Formula	Symmetry	Functional	a [Å]	Length of lattice vector c [Å]	Density [g/cm³]	Mean nearest-neighbour (NN) spacing [Å]	Shortest S nearest-neighbour distance [Å]	Longest center-to-vertex distance in the S coordination polyhedron [Å]
CdHgS2	R3m	r2SCAN	4.184	20.43	6.066	2.555	2.550	2.570